Computed values

1. Cu$_3$Ge(100) in I4/mmm, film 7.3 angstroms in thickness: GGA-PBEsol workfunction 4.61 eV [expt.: Cu3Ge (ε1 (orthorhombic), Pmmn): work function = 4.47 eV (film, epitaxial on c-plane sapphire, twinned, average over surface, KPFM)]
2. AlGa$_2$Mn$_3$(100) in Cmmm, film 7.6 angstroms in thickness: HISS (remark: doubtful) DOS within ~0.2 eV of E$_F$ 0.276 states/eV per atom, near-E$_F$ spin polarization -11.69 %
3. tetragonal WBaO$_4$, bismuth-on-tungsten substitution (BiW), sublattice concentration 1/4: GGA-PBEsol M$_{tot}$ per cell 1 Bohr magnetons, largest local magnetic moment (spin contribution) 0.157 Bohr magnetons
4. ScYN$_2$ in Cmmm, oxygen-on-nitrogen substitution (ON) (site 4 of 4), sublattice concentration 1/24: MACE-MPA-0 (machine-learned potential) substitution energy E$_{sub}$ -3.54 eV
5. Y3Sc4InN8 in Cm, neutral Sc vacancy (site 1 of 4), 32-atom cell: TPSSh (remark: doubtful: the moment doesn't fit the electron count, so bands are partly filled on this k-mesh) theoretical largest energy gap near the Fermi level 1.062 eV, theoretical energy gap between occupied and unoccupied states 0.000 eV, M$_{tot}$ per cell 1.5 Bohr magnetons, largest local magnetic moment (spin contribution) 0.260 Bohr magnetons
6. PdAl3 in Pnma, (100) surface, 10.1 Å film: r²SCAN (remark: doubtful: the cells may differ in a second way, such as a distortion that only some of them made, so their differences needn't come from the stated change) DOS within ~0.2 eV of E$_F$ 0.316 states/eV per atom
7. Sn$_2$CuCoAgNi$_3$ in Pm: GGA-PBEsol volume per atom 13.5 A^3/atom
8. In$_2$Ni in Fm$\bar{3}$m: LDA (remark: doubtful) DOS within ~0.4 eV of E$_F$ 0.414 states/eV per atom